Task: estimate the HSE06 result for the N_O defect in amorphous InGaZnO4 with a low mass density of 4.75 g cm⁻³ (O site, original bond lengths 1.86 Å (Ga) and 1.96, 2.00, 2.07 Å (Zn)) (remark: a learned potential made the glass; not checked against measurements, and a related check on crystals missed; a single hole may be bound too weakly; one site in one model).
Answer: effective correlation energy U 0.34 eV

Q: What does TASK give for interstitial H near the interface of amorphous HfO2 on monolayer MoS2 (4.3 Å into the amorphous HfO2 from interface 1, bonded to 1 Hf + 1 O at charge +1, bonded to 2 Hf at charge -1) (remark: one site in one model; its depth differs with its charge; the same calculation in HSE06 missed its lab check)?
A: The effective correlation energy U (charge 0) is -4.10 eV.

Q: What does HSE06 give for an O vacancy near the interface of SiO2 on Si(110) (0.2 Å into the amorphous SiO2 from interface 1, at a site bonded to 2 Si) (remark: one site in one model; not converged with the cell's size; this method missed its lab check)?
A: The effective correlation energy U (charge +1) is -1.54 eV.

Q: What does HISS give for O vacancy near the amorphous HfO2/amorphous InGa3Zn2O8 interface (a-HfO2 side, 2.0 Å from interface 2, site with 3 Hf nearest neighbors) (remark: one site in one model; not converged with the cell's size; a charge may be bound only by the small cell; a lower structure may be missing; the same calculation in HSE06 missed its lab check)?
A: The effective correlation energy U (charge +1) is -0.02 eV.

Q: What does HSE06 (relaxed in HSE06) give for interstitial O in amorphous In-Ga-Zn oxide (In:Ga:Zn = 1:1:2) (at a site where it rests at charge 0 as a peroxide ion, with O bonded to In at 2.17 Å, Zn at 2.25 Å, In at 2.31 Å, and O bonded to Zn at 1.95 Å, In at 2.12 Å) (remark: a learned potential made the glass; not checked against measurements, and a related check on crystals missed; one site in one model)?
A: The effective correlation energy U is -0.34 eV.

Q: What does HSE06 give for missing N atom near the interface of a Si3N4 film on Si(111) (a-Si3N4 side, 5.1 Å from interface 2, site with 3 Si nearest neighbors) (remark: one site in one model; not converged with the cell's size; this method missed its lab check)?
A: The effective correlation energy U (charge 0) is -1.28 eV.

Q: What does TASK give for a Ga dangling bond back-bonded to three N atoms near the Al2O3/Al0.25Ga0.75N(0001) interface (depth 0.8 Å in the Al0.25Ga0.75N, Ga-polar (0001) face against Al2O3, interface 1) (remark: one site in one model; the same calculation in HSE06 failed its lab check on Si and SiC)?
A: The effective correlation energy U (charge 0) is 0.61 eV.

Q: What does DD-PBE0 give for an intact O2 molecule in the interstitial space of amorphous In–Ga–Zn oxide (In/Ga/Zn = 5/1/3) (mean over near-void sites) (remark: a learned potential made the glass; not checked against measurements, and a related check on crystals missed; the sites that gave a value needn't be typical)?
A: The effective correlation energy U is 0.42 eV.

Task: estimate the TASK result for a Se vacancy near the interface of h-BN on monolayer WSe2 (1.6 Å into the monolayer WSe2 from interface 2, at a site bonded to 3 W) (remark: one site in one model; includes a wider rearrangement of the stack; not converged with the cell's size; the same calculation in HSE06 missed its lab check).
Answer: effective correlation energy U (charge -1) 0.82 eV

Q: What does HSE06 (relaxed in HSE06) give for interstitial oxygen in amorphous indium gallium oxide (In:Ga = 1:2) (site hosting a peroxide anion at net defect charge 0, cation–O distances 1.83 Å (Ga) and 2.26 Å (In) for one atom, 2.14 and 2.45 Å (both In) for the other) (remark: a learned potential made the glass; not checked against measurements, and a related check on crystals missed; one site in one model; includes a lasting rearrangement of the glass)?
A: The effective correlation energy U is -0.62 eV.

Q: What does HISS give for V_O near the nitrided SiO2/polar-face 4H-SiC interface (depth 1.5 Å in a-SiO2 from interface 2, C-face 4H-SiC(000-1)/nitrided SiO2, site bound to 2 Si) (remark: one site in one model; the same calculation in HSE06 missed its lab check)?
A: The effective correlation energy U (charge +1) is -0.34 eV.

Task: estimate the r2SCAN result for a peroxide O-O dimer (self-trapped holes, defect charge +2) in amorphous In-Ga-O (2:1 In:Ga) (on atoms up to a few Å from a valence-band-edge O atom initially bound to Ga at 1.94 Å and to In at 2.14 and 2.14 Å) (remark: a learned potential made the glass; not checked against measurements, and a related check on crystals missed; a single hole may be bound too weakly; one site in one model).
Answer: effective correlation energy U -0.42 eV

Q: What does DD-PBE0 give for an intact O2 molecule in the interstitial space of amorphous In–Ga–Zn oxide (In/Ga/Zn = 2/1/3) (void-adjacent site where it sits as triplet O2 in charge state 0, one O not bonded to any metal, the other bonded to Zn at 2.19 Å) (remark: a learned potential made the glass; not checked against measurements, and a related check on crystals missed; one site in one model)?
A: The effective correlation energy U is 0.45 eV.

Q: What does TASK give for O vacancy near the amorphous Al2O3/amorphous InGaZn4O7 interface (layer: amorphous InGaZn4O7, distance from interface 1: 6.4 Å, bonded atoms: 1 Ga + 1 In + 2 Zn) (remark: one site in one model; not converged with the cell's size; a lower structure may be missing; the same calculation in HSE06 missed its lab check)?
A: The effective correlation energy U (charge +1) is -0.35 eV.

Task: estimate the HSE06 result for an intact O2 molecule in the interstitial space of amorphous In–Ga–Zn oxide (In/Ga/Zn = 1/1/4) (void-edge site that at charge 0 holds triplet O2 bound end-on to Zn, O–Zn = 2.48 Å, distal O not bonded to a metal) (remark: a learned potential made the glass; not checked against measurements, and a related check on crystals missed; one site in one model).
Answer: effective correlation energy U 0.19 eV

Q: What does HSE06 give for an O vacancy near the interface of amorphous ZrO2 on amorphous SiO2 (2.7 Å into the amorphous ZrO2 from interface 1, at a site bonded to 3 Zr) (remark: one site in one model; includes a wider rearrangement of the stack; not converged with the cell's size; a lower structure may be missing; this method missed its lab check)?
A: The effective correlation energy U (charge +1) is 0.24 eV.